Simulation summary

| crystal | space group | case | functional | remark | result |
|---|---|---|---|---|---|
| tantalum disilicide (TaSi₂) | P6₂22 | vacancy-mediated lithium diffusion, substitutional on the Si site, paired with V_Si | PBEsol on r²SCAN geometries | not checked against measurements; a lower, disordered structure isn't counted; activation energies built on it missed their lab check | energy barrier for migration parallel to [001] 0.70 eV; upper-bound activation energy for migration in three dimensions 1.33 eV; energy of the highest solute–vacancy exchange transition state above the lowest-energy solute–vacancy pair 0.27 eV |
| one Sr atom on free-standing pristine monolayer 1H-MoS2 | - | - | HSE06+rVV10 on r²SCAN+rVV10 geometries | not checked against measurements; assumes that the spin changes freely | penetration barrier through the sheet from the landing site 8.45 eV |
| 4H-silicon carbide | - | ruthenium atom occupying a carbon lattice site (Ru_C), Wyckoff 2a site with 4 Si neighbours, mean distance 1.89 Å, chemical potentials set to the elemental phases | DFT-HSE06 | a hybrid suits this metal reservoir poorly; not checked against measurements | defect formation energy of the -2 charge state for E_F at the valence band edge 10.61 eV |
| polar orthorhombic (Pca21) HfO2 with Sr on 6.25% of the cation sites and compensating vacancies on 3.12% of the O sites | - | (111) film at -2% biaxial strain, one quasi-random Hf30Sr2O62 cell | DFT-PBEsol | not checked against measurements | lattice constant a 5.216 angstrom; lattice parameter b 4.997 angstrom; unit-cell edge c 5.073 angstrom |
| otherwise unpassivated Si(001)-(2×1) | - | reaction H* + H* → H2(g) (recombinative desorption) at neighbouring atoms of two dimers in one row (Si-H and Sn-H), 2.36 nm² surface cell | rev-vdW-DF2//r²SCAN+rVV10 | not checked against measurements; a state with two lone dangling bonds may have a lower, spin-polarized form; includes a rearrangement after desorption | product desorption energy -0.23 eV |
| scandium trialuminide (Al₃Sc) | Pm3̄m | random substitution of scandium by aluminum, 2.9 defects per 100 lattice sites, i.e. 12% of the Sc sublattice | DFT-PBEsol | - | minimum interatomic distance r_min for Sc-Sc pairs 3.98 angstrom; shortest Sc–Al distance 2.83 angstrom; minimum interatomic distance r_min for Al-Al pairs 2.81 angstrom |
| the gas-phase abstraction RhH(CO)4 + CH3 → Rh(CO)4 + CH4 | - | - | transition-state theory with Eckart tunneling on PW6B95-D3(BJ)//ωB97X-D3(BJ) | not checked against measurements; overstated, as the saddle lies below the reactants | log10 of the high-pressure-limit rate constant (cm³ molecule⁻¹ s⁻¹) at 100 °C -12.1; log10 of the high-pressure-limit rate constant (cm³ molecule⁻¹ s⁻¹) at 200 °C -12.2; log10 of the high-pressure-limit rate constant (cm³ molecule⁻¹ s⁻¹) at 300 °C -12.2; log10 of the high-pressure-limit rate constant (cm³ molecule⁻¹ s⁻¹) at 400 °C -12.1 |
| gallium(III) nitride (GaN) | - | mercury atom occupying a gallium lattice site (Hg_Ga), M_tot = 2 μ_B at q = +1, M_tot = 1 μ_B at q = 0 | DFT-HSE06 | such values missed their lab check | free-to-bound emission linewidth at 0 K (electron capture in charge state +1) 0.33 eV |
| gas-phase dissociation SiF2(OSiMe3) → SiF2 + OSiMe3 | - | - | r²SCAN-D4//ωB97X-D3(BJ) | not checked against measurements | energy required to break the bond at T = 0 K 3.85 eV |
| (2×1)-reconstructed Si₀.₅Ge₀.₅(100) surface with each dimer atom terminated by one chlorine atom | - | etch step (*Ge)(*Si)(*SiCl)GeCl + HCl(g) → (*Ge)(*SiCl)GeCl2 + *SiH (HCl breaking the Ge-Si back bond), at the Ge that starts bonded to Cl at 2.16, Si at 2.41, Si at 2.47 and Ge at 2.44 Å, whose 2.41 Å bond breaks, 1.22 nm² cell | RPBE//r²SCAN+rVV10 | r2SCAN+rVV10 missed its lab check on barriers; a higher saddle may lie on the way; a lower path may exist; one random arrangement of the alloy; other bonds change too | barrier height ΔE‡ above the adsorbed pre-reaction complex 2.30 eV; barrier height relative to the separated reactants 2.38 eV; overall energy barrier (largest rise from any state to a later one) 2.38 eV |
| K single atom on pristine 1H-phase NbS₂ monolayer, free-standing | - | - | rev-vdW-DF2 | the same calculation in r2SCAN+rVV10 missed its lab check | E_b at the lowest-energy site, relative to the free atom (positive = bound) 3.57 eV; saddle-point energy for permeation relative to the free atom 3.94 eV; formation energy at the most stable site, referenced to bulk K -2.74 eV; transition-state energy for passing through the sheet, relative to bulk K 4.77 eV |
| pristine molybdenum (110) substrate | - | C atom (bonded to 4 C) of intact adsorbed tBuCOOH, 0.89 nm⁻² coverage | r²SCAN+rVV10 | - | lower end of the C–C bond-length range 1.53 angstrom; length of the longest carbon–carbon bond 1.54 angstrom; vertical distance above the highest heavy atom of the adsorbate-free surface 3.4 angstrom |